According to DFT (PBE), a sheet of Ge2BiSb3Te8 (remark: doubtful) has an EA of 4.3 eV.